Within DFT-PBEsol, BeHgZn2S4 (R3m) is found to have a bulk modulus B0 of 75 GPa.
Within PET-OMat-S (machine-learned potential), V2Co3Ni (Cmmm) is found to have a bulk modulus B0 of 218 GPa.
Within DFT-PBEsol, ordered Rb0.5K0.5TlCl2 (P2/m) is found to have a bulk modulus B0 of 20 GPa.
Cs2YLuS4 (P-3m1) was studied in DFT-PBEsol, where its bulk modulus B0 equals 46 GPa.
Within DFT-HSE06, Hf2InN (P63/mmc) is found to have a bulk modulus B0 of 155 GPa.
CdZn5Se3Te3 (P3m1) was studied in PET-OMAD-S (machine-learned potential), where its bulk modulus B0 equals 52 GPa.
HfSn2Se6 (C2/m) was studied in rVV10, where its bulk modulus B0 equals 34 GPa.
AgHg2I5 (P1) was studied in MACE-MPA-0+D3(BJ) (machine-learned potential), where its bulk modulus B0 equals 10 GPa.